First-principles data

monoclinic ZrPtSe$_{4}$ in P2/m, no. 10, shear strain of +1.12% between the [001] and [010] directions
functional: r²SCAN0
calculated E$_{g}$ (direct): 1.764 eV

NaAlSi$_{2}$O$_{6}$ jadeite, ε$_{biax}$ = +0.75% in the (001) plane
functional: HSE06@PBE
calculated E$_{g}$ (direct): 7.336 eV

AlBN2 in P-6m2
functional: HSE
calculated E$_{g}$ (direct): 3.596 eV

manganese titanate-I, ε$_{biax}$ = -3% in the (0001) plane
functional: AM05
calculated E$_{g}$ (direct): 1.323 eV

rock-salt rubidium bromide in Fm$\bar{3}$m, no. 225, ε$_{biax}$ = -1.5% in the (110) plane
functional: PBE0@PBE
calculated E$_{g}$ (direct): 6.091 eV
experimental value: unstrained RbBr (rocksalt, Fm-3m): band gap = 7.4 eV

orthorhombic BaMgTe$_{2}$O$_{7}$ in Ama2, no. 40, [100] axis strained by +3%, remaining dimensions unchanged
functional: HSE06@PBE
calculated E$_{g}$ (direct): 3.629 eV

orthorhombic Ga$_{3}$PSb$_{2}$ in Imm2, no. 44, ε$_{biax}$ = -2.4% in the (010) plane
functional: WC
calculated E$_{g}$ (direct): 0.183 eV

ordered In0.25Ga0.25Al0.5N in P-6m2
functional: r²SCAN
calculated E$_{g}$ (direct): 2.146 eV